- amorphous oxide of In and Ga in the atomic ratio 3:1, In atom (bonded to 5 O; to 6 O without the defect; 3.20 Å from the defect) at interstitial H (charge +1; as a hydroxyl; nearest metals Ga at 2.5 Å, In at 2.5 Å, In at 2.6 Å, In at 2.6 Å and In at 3.1 Å): r²SCAN (remark: such values missed their lab check, which had only other elements; a learned potential made the glass) ¹¹⁵In quadrupolar coupling constant C_Q 345 MHz, asymmetry parameter η of the electric field gradient tensor 0.44
- amorphous oxide of In and Zn in the atomic ratio 5:1, In atom (bonded to 6 O at 2.12 to 2.27 Å), sample 3, generated by quenching, no defect introduced: r²SCAN (remark: such values missed their lab check, which had only other elements; a learned potential made the glass) ¹¹⁵In quadrupolar coupling constant C_Q 200 MHz, asymmetry parameter η of the electric field gradient tensor 0.85
- non-crystalline In–Ga–Zn oxide with [In]:[Ga]:[Zn] = 3:2:1, In atom (bonded to 6 O; to 5 O without the defect; 2.41 Å from the defect) at an O vacancy (charge +2; the missing O was bonded to 1 In and 2 Ga; nearest metals Ga at 1.7 Å, In at 2.4 Å, Ga at 2.9 Å, Ga at 3.0 Å and In at 3.4 Å): HSE06 on r2SCAN geometries (remark: such values missed their lab check, which had only other elements; a learned potential made the glass; includes a lasting rearrangement of the glass) ¹¹⁵In quadrupolar coupling constant C_Q -155 MHz
- non-crystalline In–Ga–Zn oxide with [In]:[Ga]:[Zn] = 10:1:1, In atom (bonded to 6 O at 2.11 to 2.25 Å) (the lower in coupling of 2 such), sample 5, generated by quenching, no defect introduced: r²SCAN (remark: such values missed their lab check, which had only other elements; a learned potential made the glass) ¹¹⁵In quadrupolar coupling constant C_Q 132 MHz, asymmetry parameter η of the electric field gradient tensor 0.68
- amorphous InGaZnO4 (a-InGaZnO4), In atom (with a share of the trapped electrons; neighbours O at 2.07, 2.22 and 2.28 Å; nearest metal Zn at 3.05 Å; 2.08 Å from the defect) at an O vacancy holding one H (charge -1; as H on metal; the missing O was bonded to 3 In and 1 Zn; nearest metals In at 2.1 Å, In at 2.1 Å, In at 2.4 Å, Zn at 2.4 Å and Zn at 3.0 Å): HSE06 on r2SCAN geometries (remark: such values missed their lab check, which had only other elements; a learned potential made the glass; it may ionize in a larger cell; metals trap two of the electrons, and in HSE06 such forms are almost never as stable as charge +1) ¹¹⁵In quadrupolar coupling constant C_Q -385 MHz, asymmetry parameter η of the electric field gradient tensor 0.36
- amorphous oxide of In and Zn in the atomic ratio 2:1, In atom (bonded to 5 O and 1 H; to 6 O without the defect; 1.96 Å from the defect) at interstitial H (charge -1; as H on metal; nearest metals In at 1.8 Å, In at 2.0 Å, Zn at 2.9 Å, Zn at 3.1 Å and In at 3.4 Å): r²SCAN (remark: such values missed their lab check, which had only other elements; a learned potential made the glass; usually not the lowest form at this charge) ¹¹⁵In quadrupolar coupling constant C_Q -118 MHz, asymmetry parameter η of the electric field gradient tensor 0.82
- amorphous oxide of In and Zn in the atomic ratio 1:1, In atom (bonded to 5 O; to 6 O without the defect; 2.46 Å from the defect) at an O vacancy (charge +2; the missing O was bonded to 3 In and 1 Zn; nearest metals Zn at 1.8 Å, In at 2.5 Å, In at 2.7 Å, In at 2.7 Å and Zn at 3.0 Å): r²SCAN (remark: such values missed their lab check, which had only other elements; a learned potential made the glass; includes a lasting rearrangement of the glass) ¹¹⁵In quadrupolar coupling constant C_Q 370 MHz, asymmetry parameter η of the electric field gradient tensor 0.53
- amorphous In-Zn oxide (In:Zn = 1:5), In atom (bonded to 6 O; 3.77 Å from the defect) at interstitial H (charge -1; as H on metal; nearest metals Zn at 1.7 Å, Zn at 1.7 Å, Zn at 1.7 Å, Zn at 3.3 Å and Zn at 3.4 Å): LAK on r2SCAN geometries (remark: such values missed their lab check, which had only other elements; a learned potential made the glass; usually not the lowest form at this charge) ¹¹⁵In quadrupolar coupling constant C_Q 175 MHz
- amorphous oxide of In and Zn in the atomic ratio 1:2, In atom (with a share of the trapped electrons; neighbours O at 2.18, 2.21, 2.22 and 2.35 Å; nearest metal Zn at 2.65 Å; 1.7 Å from the defect) at an O vacancy (charge 0; the missing O was bonded to 2 In and 2 Zn; nearest metals In at 1.7 Å, Zn at 2.1 Å, Zn at 2.4 Å, In at 2.6 Å and Zn at 3.2 Å): LAK on r2SCAN geometries (remark: such values missed their lab check, which had only other elements; a learned potential made the glass; it may ionize in a larger cell) ¹¹⁵In quadrupolar coupling constant C_Q -129 MHz, asymmetry parameter η of the electric field gradient tensor 0.68
- non-crystalline In–Ga–Zn oxide with [In]:[Ga]:[Zn] = 1:2:1, In atom (bonded to 6 O at 2.09 to 2.36 Å), sample 5, generated by quenching, no defect introduced: r²SCAN (remark: such values missed their lab check, which had only other elements; a learned potential made the glass) ¹¹⁵In quadrupolar coupling constant C_Q 238 MHz, asymmetry parameter η of the electric field gradient tensor 0.46
- amorphous oxide of In and Ga in the atomic ratio 2:1, In atom (bonded to 5 O at 2.10 to 2.17 Å), sample 7, generated by quenching, no defect introduced: HSE06 on r2SCAN geometries (remark: such values missed their lab check, which had only other elements; a learned potential made the glass) ¹¹⁵In quadrupolar coupling constant C_Q 231 MHz
- non-crystalline In–Ga–Zn oxide with [In]:[Ga]:[Zn] = 1:4:1, In atom (bonded to 5 O; to 6 O without the defect; 3.90 Å from the defect) at an O vacancy holding one H (charge -1; as H on metal; the missing O was bonded to 1 In, 2 Ga and 1 Zn; nearest metals Ga at 1.7 Å, Zn at 2.1 Å, In at 2.3 Å, Ga at 2.6 Å and Ga at 3.4 Å): LAK on r2SCAN geometries (remark: such values missed their lab check, which had only other elements; a learned potential made the glass; metals trap two of the electrons, and in HSE06 such forms are almost never as stable as charge +1; includes a lasting rearrangement of the glass) ¹¹⁵In quadrupolar coupling constant C_Q -246 MHz